Q: What does PBEsol + a Boltzmann size-effect model give for LaCu2Si2 (I4/mmm, No. 139) (averaged over orientations, single crystal with fully diffuse surfaces) (remark: not checked against measurements; its bulk resistivity comes from a calculation that missed its lab check)?
A: The 295 K resistivity of a 5 nm-thick film is 26.0 μΩ-cm, the 295 K resistivity of a 10 nm-thick film is 19.3 μΩ-cm, the 295 K resistivity of a 20 nm-thick film is 15.5 μΩ-cm and the 295 K resistivity of a 50 nm-thick film is 13.3 μΩ-cm.